First-principles data

BaMg4GeAs2 (P63/mmc) by HSE06 => calculated energy gap 1.02 eV
PdBF7 (P21) by r2SCAN => net magnetization 0.03 μB per atom